{"compound": "Te-I", "system": "substitutional Br dopant", "method": "r2SCAN+rVV10", "Br–Te nearest-neighbour bond length for charge +1 [Å]": 2.92, "displacement of Br from the lattice site in charge state +1 [Å]": 0.50, "Br–Te nearest-neighbour bond length for charge 0 [Å]": 2.77, "displacement of Br from the lattice site in charge state 0 [Å]": 0.44, "Br–Te nearest-neighbour bond length for charge -1 [Å]": 2.73, "displacement of Br from the lattice site in charge state -1 [Å]": 0.55}